First-principles data

At the DFT-HSE06 level, Li3TaSe2Te2 (space group Cmm2) shows a calculated band gap Eg of 2.82 eV.